Calculations on SiMe3(NMe2) adsorbed on Si(100)-(2×1), with one NH2 and one H on each dimer, and every NH2 on the same side of the row (molecularly adsorbed at 0.85 per nm²) with r2SCAN+rVV10 yield a distortion energy of the surface on adsorption of 0.01 eV, a deformation energy of the adsorbate of 0.03 eV, an interaction energy between the distorted adsorbate and distorted surface of -0.58 eV and a change in nonlocal dispersion energy on adsorption of -0.38 eV. Calculations on MoO2Cl2 on clean GaN(10-10) (molecularly adsorbed at 1.01 per nm²) with r2SCAN+rVV10 (remark: partly dissociated, with a bond stretched by over 18%; at best metastable, as a reacted form is lower in r2SCAN+rVV10) yield a distortion energy of the surface on adsorption of 1.23 eV, a deformation energy of the adsorbate of 3.06 eV, an interaction energy between the distorted adsorbate and distorted surface of -7.37 eV, a change in nonlocal dispersion energy on adsorption of -0.46 eV, a zero-point energy change upon adsorption (ΔZPE) of 0.03 eV and a highest harmonic wavenumber of the adsorbate of 1025 1/cm. Calculations on InMe3 adsorbed on bare cubic TaN(100), distorted (molecularly adsorbed at 0.65 per nm²) with r2SCAN+rVV10 (remark: the thin slab distorts; the surface is metastable, as it has a lower form; at best metastable, as a reacted form is lower in r2SCAN+rVV10) yield a distortion energy of the surface on adsorption of 0.26 eV, a deformation energy of the adsorbate of 0.64 eV, an interaction energy between the distorted adsorbate and distorted surface of -2.57 eV and a change in nonlocal dispersion energy on adsorption of -0.63 eV. Calculations on Zr(NEtMe)4 adsorbed on α-cristobalite SiO2(101) with 2.4 OSiMe3 and 2.4 OH per nm² (molecularly adsorbed at 0.61 per nm²) with r2SCAN+rVV10 (remark: one of several forms of this termination) yield a distortion energy of the surface on adsorption of 0.11 eV, a deformation energy of the adsorbate of 0.08 eV, an interaction energy between the distorted adsorbate and distorted surface of -1.09 eV and a change in nonlocal dispersion energy on adsorption of -0.82 eV. Calculations on GaMe3 adsorbed on a free monolayer of MoS2, with one top S in 16 missing (molecularly adsorbed at 0.72 per nm²) with r2SCAN+rVV10 yield a distortion energy of the surface on adsorption of 0.00 eV, a deformation energy of the adsorbate of 0.04 eV, an interaction energy between the distorted adsorbate and distorted surface of -0.63 eV and a change in nonlocal dispersion energy on adsorption of -0.37 eV. Calculations on N2H4 adsorbed on fluorinated wurtzite ZnO(10-10), with 11.9 F per nm² (coverage 0.75 per nm², intact) with r2SCAN+rVV10 (remark: the surface is metastable, as it has a lower form; a bond of the surface opens) yield a distortion energy of the surface on adsorption of 1.10 eV, a deformation energy of the adsorbate of 0.03 eV, an interaction energy between the distorted adsorbate and distorted surface of -3.19 eV, a change in nonlocal dispersion energy on adsorption of -0.30 eV, a zero-point energy change upon adsorption (ΔZPE) of 0.15 eV and a highest harmonic wavenumber of the adsorbate of 3494 1/cm. With r2SCAN+rVV10, we obtain for H2O2 adsorbed on bare Rh(111) (coverage 1.01 per nm², intact) (remark: at best metastable, as a reacted form is lower in r2SCAN+rVV10) a distortion energy of the surface on adsorption of 0.03 eV, a deformation energy of the adsorbate of 0.02 eV, an interaction energy between the distorted adsorbate and distorted surface of -0.84 eV, a change in nonlocal dispersion energy on adsorption of -0.21 eV, a zero-point energy change upon adsorption (ΔZPE) of 0.02 eV and a highest harmonic wavenumber of the adsorbate of 3614 1/cm. Calculations on TiCl4 adsorbed on a free monolayer of WSe2 (coverage 0.66 per nm², intact) with r2SCAN+rVV10 yield a distortion energy of the surface on adsorption of 0.00 eV, a deformation energy of the adsorbate of 0.00 eV, an interaction energy between the distorted adsorbate and distorted surface of -0.42 eV, a change in nonlocal dispersion energy on adsorption of -0.32 eV, a zero-point energy change upon adsorption (ΔZPE) of 0.01 eV and a highest harmonic wavenumber of the adsorbate of 500 1/cm. With r2SCAN+rVV10, we obtain for MeSH adsorbed on 4H-SiC(0001), with one OH on each top Si atom (coverage 1.02 per nm², intact) (remark: an idealized termination) a distortion energy of the surface on adsorption of 0.10 eV, a deformation energy of the adsorbate of 0.00 eV, an interaction energy between the distorted adsorbate and distorted surface of -0.41 eV, a change in nonlocal dispersion energy on adsorption of -0.17 eV, a zero-point energy change upon adsorption (ΔZPE) of 0.03 eV and a highest harmonic wavenumber of the adsorbate of 3147 1/cm. Calculations on SiH2Cl2 on clean InP(110) (molecularly adsorbed at 0.68 per nm²) with r2SCAN+rVV10 (remark: at best metastable, as a reacted form is lower in r2SCAN+rVV10) yield a distortion energy of the surface on adsorption of 0.56 eV, a deformation energy of the adsorbate of 3.57 eV, an interaction energy between the distorted adsorbate and distorted surface of -4.88 eV, a change in nonlocal dispersion energy on adsorption of -0.37 eV, a zero-point energy change upon adsorption (ΔZPE) of 0.02 eV and a highest harmonic wavenumber of the adsorbate of 2270 1/cm. With r2SCAN+rVV10, we obtain for AlMe3 adsorbed on fluorinated MgO(111), with 13.1 bridging F per nm² (molecularly adsorbed at 1.09 per nm²) a distortion energy of the surface on adsorption of 0.04 eV, a deformation energy of the adsorbate of 0.06 eV, an interaction energy between the distorted adsorbate and distorted surface of -0.56 eV and a change in nonlocal dispersion energy on adsorption of -0.29 eV. With r2SCAN+rVV10, we obtain for H2S adsorbed on the hydroxylated (010) surface of β-Ga2O3 bearing 5.8 terminal OH/nm² and 5.8 bridging OH/nm² (molecularly adsorbed at 0.73 per nm²) a distortion energy of the surface on adsorption of 0.29 eV, a deformation energy of the adsorbate of 0.01 eV, an interaction energy between the distorted adsorbate and distorted surface of -0.92 eV, a change in nonlocal dispersion energy on adsorption of -0.21 eV, a zero-point energy change upon adsorption (ΔZPE) of 0.08 eV and a highest harmonic wavenumber of the adsorbate of 2685 1/cm. With r2SCAN+rVV10, we obtain for InCl3 adsorbed on bare α-Al2O3(0001) (coverage 0.73 per nm², intact) a distortion energy of the surface on adsorption of 1.82 eV, a deformation energy of the adsorbate of 1.61 eV, an interaction energy between the distorted adsorbate and distorted surface of -8.47 eV, a change in nonlocal dispersion energy on adsorption of -0.50 eV, a zero-point energy change upon adsorption (ΔZPE) of 0.05 eV and a highest harmonic wavenumber of the adsorbate of 376 1/cm. With r2SCAN+rVV10, we obtain for NEt3 adsorbed on hydroxylated monoclinic HfO2(-111), with 2.3 terminal OH and 2.3 bridging OH per nm² (molecularly adsorbed at 0.76 per nm²) a distortion energy of the surface on adsorption of 0.32 eV, a deformation energy of the adsorbate of 0.34 eV, an interaction energy between the distorted adsorbate and distorted surface of -1.82 eV and a change in nonlocal dispersion energy on adsorption of -0.59 eV. Calculations on Al2Cl6 adsorbed on the bare (111) facet of Cu (molecularly adsorbed at 1.14 per nm²) with r2SCAN+rVV10 (remark: partly dissociated, with a bond stretched by over 18%; at best metastable, as a reacted form is lower in r2SCAN+rVV10) yield a distortion energy of the surface on adsorption of 0.12 eV, a deformation energy of the adsorbate of 2.84 eV, an interaction energy between the distorted adsorbate and distorted surface of -4.63 eV and a change in nonlocal dispersion energy on adsorption of -0.81 eV. Calculations on CO2 adsorbed on Ir(111)-(2×2)-O with 0.25 ML O in fcc hollows (molecularly adsorbed at 0.98 per nm²) with r2SCAN+rVV10 yield a distortion energy of the surface on adsorption of 0.01 eV, a deformation energy of the adsorbate of 0.00 eV, an interaction energy between the distorted adsorbate and distorted surface of -0.36 eV, a change in nonlocal dispersion energy on adsorption of -0.21 eV, a zero-point energy change upon adsorption (ΔZPE) of 0.01 eV and a highest harmonic wavenumber of the adsorbate of 2383 1/cm. Calculations on SiH4 adsorbed on H-terminated Ge(111), with one H on each top Ge atom (molecularly adsorbed at 0.80 per nm²) with r2SCAN+rVV10 yield a distortion energy of the surface on adsorption of 0.01 eV, a deformation energy of the adsorbate of 0.00 eV, an interaction energy between the distorted adsorbate and distorted surface of -0.14 eV, a change in nonlocal dispersion energy on adsorption of -0.11 eV, a zero-point energy change upon adsorption (ΔZPE) of 0.03 eV and a highest harmonic wavenumber of the adsorbate of 2237 1/cm. Calculations on SF4 on clean RuAl(110) (molecularly adsorbed at 1.00 per nm²) with r2SCAN+rVV10 (remark: at best metastable, as a reacted form is lower in r2SCAN+rVV10) yield a distortion energy of the surface on adsorption of 0.01 eV, a deformation energy of the adsorbate of 0.03 eV, an interaction energy between the distorted adsorbate and distorted surface of -0.39 eV, a change in nonlocal dispersion energy on adsorption of -0.21 eV, a zero-point energy change upon adsorption (ΔZPE) of 0.01 eV and a highest harmonic wavenumber of the adsorbate of 846 1/cm. With r2SCAN+rVV10, we obtain for Ru(EtCp)2 adsorbed on hydroxylated rutile SnO2(110), with 4.7 terminal OH and 4.7 bridging OH per nm² (coverage 0.78 per nm², intact) (remark: the gap nearly closes, so it's sensitive to the cell and method) a distortion energy of the surface on adsorption of 0.03 eV, a deformation energy of the adsorbate of 0.07 eV, an interaction energy between the distorted adsorbate and distorted surface of -0.93 eV and a change in nonlocal dispersion energy on adsorption of -0.64 eV. With r2SCAN+rVV10, we obtain for Pt(MeCp)Me3 adsorbed on bare CoSi2(111), ending in a Si-Co-Si trilayer (molecularly adsorbed at 0.91 per nm²) a distortion energy of the surface on adsorption of 0.06 eV, a deformation energy of the adsorbate of 0.35 eV, an interaction energy between the distorted adsorbate and distorted surface of -1.27 eV and a change in nonlocal dispersion energy on adsorption of -0.55 eV. With r2SCAN+rVV10, we obtain for NH3 adsorbed on AlN(0001), with NH2 on three in four of the top Al atoms and NH3 on the rest (molecularly adsorbed at 1.00 per nm²) (remark: the slab has an unscreened polarization field) a distortion energy of the surface on adsorption of 0.05 eV, a deformation energy of the adsorbate of 0.00 eV, an interaction energy between the distorted adsorbate and distorted surface of -0.31 eV, a change in nonlocal dispersion energy on adsorption of -0.09 eV, a zero-point energy change upon adsorption (ΔZPE) of 0.04 eV and a highest harmonic wavenumber of the adsorbate of 3592 1/cm. Calculations on NMe3 adsorbed on Ru(0001), with a quarter layer of O in hcp hollows (2×2) (molecularly adsorbed at 0.99 per nm²) with r2SCAN+rVV10 yield a distortion energy of the surface on adsorption of 0.12 eV, a deformation energy of the adsorbate of 0.09 eV, an interaction energy between the distorted adsorbate and distorted surface of -1.73 eV and a change in nonlocal dispersion energy on adsorption of -0.53 eV. Calculations on atomic H adsorbed on bare zinc-blende ZnS(110) (θ = 0.82 nm⁻²) with r2SCAN+rVV10 (remark: a bond of the surface opens) yield a distortion energy of the surface on adsorption of 2.35 eV, an interaction energy between the distorted adsorbate and distorted surface of -3.00 eV, a change in nonlocal dispersion energy on adsorption of 0.01 eV, a zero-point energy change upon adsorption (ΔZPE) of 0.23 eV and a highest harmonic wavenumber of the adsorbate of 2632 1/cm. Calculations on Si2Cl6(ads) on a-InGaZnO4, OH site density 6.9 /nm² (molecularly adsorbed at 0.86 per nm²) with r2SCAN+rVV10 (remark: one small patch, and a learned potential made the glass; the surface is metastable, as it has a lower form; at best metastable, as a reacted form is lower in r2SCAN+rVV10; a bond of the surface opens) yield a distortion energy of the surface on adsorption of 4.16 eV, a deformation energy of the adsorbate of 3.76 eV, an interaction energy between the distorted adsorbate and distorted surface of -9.57 eV and a change in nonlocal dispersion energy on adsorption of -0.83 eV.